Computed values

compound  space group  system  functional  electron affinity [eV]
monoclinic SrV3O8  C2/m  (100) surface plane, 12.9-Å-thick slab  HSE06  4.25
orthorhombic dibarium silicide  Pnma  (010) surface plane, 13.2-Å-thick slab  HSE06  1.97